Simulation summary

Within HLE17, Cd3GeS3Te (space group Amm2) (biaxial ε_∥ = -1.5%, (001) plane) is found to have a hole mass (harmonic mean over directions) of 0.799 m_e.

Na2TlNbO4 (space group I-42m) (biaxial ε_∥ = -1%, (110) plane) was studied in DFT (PBEsol), where its hole mass (harmonic mean over directions) equals 1.912 m_e, its energy relative to the unstrained cell equals 0.502 meV/atom and its mean in-plane stress, positive in tension equals -0.421 GPa.

AuInGeSe2S2 (space group C2) (under uniaxial strain of -0.8% in the [100] direction) was studied in r2SCAN meta-GGA (remark: doubtful), where its hole mass (harmonic mean over directions) equals 1.299 m_e.

HfRuBr6 (space group P-31m) was studied in r2SCAN meta-GGA (remark: doubtful), where its hole mass (harmonic mean over directions) equals 6.694 m_e.

Within HISS, C6H6N4O2 (space group P-1) (biaxial ε_∥ = +1%, (100) plane) (remark: doubtful) is found to have a hole mass (harmonic mean over directions) of 4.872 m_e.

Cd2Al2S2Se3 (space group P-3m1) (on the lattice of Mg2Al2S2Se3) was studied in AK13, where its hole mass (harmonic mean over directions) equals 0.590 m_e.

Ga2TaSbO8 (space group Cmmm) was studied in mBJ, where its hole mass (harmonic mean over directions) equals 1.944 m_e.

Co2WSi3 (space group P-4m2) (biaxial ε_∥ = +1.6%, (001) plane) was studied in DFT (PBEsol) (remark: doubtful: the gap is so narrow that the bands may be inverted), where its hole mass (harmonic mean over directions) equals 0.528 m_e.

Zr2TiSn2Se10 (space group P3m1) was studied in r2SCAN+D3(BJ), where its hole mass (harmonic mean over directions) equals 0.866 m_e.

hexagonal SrNiO3 (space group P63/mmc) (+0.8% biaxial strain in the (11-20) plane) was studied in AM05 (remark: doubtful), where its hole mass (harmonic mean over directions) equals 3.210 m_e.

Within N12, CdHgZn2S4 (space group Aem2) is found to have a hole mass (harmonic mean over directions) of 0.341 m_e and an energy relative to the I-4 order of 4.049 meV/atom.

Within r2SCAN meta-GGA, BaSr2Ti3O9 (space group P-3m1) (+2.4% uniaxial strain along [11-20]) (remark: doubtful: the result may have an error that comes from the set-up or the analysis) is found to have a hole mass (harmonic mean over directions) of 1.228 m_e.

C7H7FN2S (space group P-1) (at 2 GPa) was studied in rVV10, where its hole mass (harmonic mean over directions) equals 3.035 m_e.

NaBaAs (space group P-62m) was studied in r2SCAN meta-GGA, where its hole mass (harmonic mean over directions) equals 0.338 m_e.

In2Ga3P4Sb (space group Cm) (under uniaxial strain of +1.2% in the [010] direction) was studied in DFT (PBEsol), where its hole mass (harmonic mean over directions) equals 0.124 m_e, its energy relative to the unstrained cell equals 0.996 meV/atom and its uniaxial stress, positive in tension equals 1.174 GPa.

C10H4Cl5NO2S (space group P-1) (under uniaxial strain of -2% in the [001] direction) was studied in HSE06+D3(BJ) (remark: doubtful), where its hole mass (harmonic mean over directions) equals 4.026 m_e.